Calculations on the H_i-Al_C complex in diamond (C) (Cs geometry, charge q = 0) with DFT (r2SCAN) yield a d(H–C) at the defect of 1.099 Å and a net μ_spin of 0 Bohr magnetons.

With PBEsol on rescaled r²SCAN geometries, we obtain for one fluorine atom captured by a single vacancy in Ti (P63/mmc) (F coordinated by 5 Ti) (remark: not checked against measurements) a ZPE-uncorrected E_bind(F_i–vacancy) with attraction taken as positive of 0.63 eV and a F–vacancy binding energy (relative to interstitial F, positive for attraction, with r2SCAN ZPE correction) of 0.63 eV.